amorphous InGaZnO4, H atom (of a hydroxyl; nearest O at 0.986 and 1.80 Å; its O has Zn at 1.93 Å (which has 4 O), In at 2.08 Å (6 O)) at interstitial H (charge +1; as a hydroxyl; nearest metals Zn at 2.5 Å, In at 2.6 Å, Ga at 3.0 Å, In at 3.0 Å and In at 3.2 Å) | r²SCAN (remark: such values missed their lab check, which had only other elements; a learned potential made the glass; includes a lasting rearrangement of the glass) | quadrupolar coupling C_Q(²H): 0.230 MHz | EFG tensor asymmetry: 0.09